DFT results

In₂Mg₂S₅ (space group P-3m1, trigonal) by r2SCAN+rVV10 -> theoretical Eg (monolayer) 1.89 eV
CuI (space group P4/nmm) by HSE06 -> theoretical Eg (monolayer) 3.46 eV
PaPO₄F₂ (space group Pmmn, orthorhombic) by HSE06 -> theoretical Eg (monolayer) 5.31 eV
GaBiSe₃ (space group Ama2, orthorhombic) by HSE06 -> theoretical Eg (monolayer) 2.20 eV
chromium diselenide (CrSe₂) (space group P6₃/mmc, hexagonal) by HSE06 -> theoretical Eg (monolayer) 0.56 eV
TaMn₂Te₃ (space group P2₁/m, monoclinic) by r2SCAN+rVV10 -> theoretical Eg (monolayer) 0.00 eV
tellurium trioxide (TeO₃) (space group C2/m, monoclinic) by HSE06 -> theoretical Eg (monolayer) 4.49 eV
CaHPO3·H2O (space group P21/c) by HSE06 -> theoretical Eg (monolayer) 7.58 eV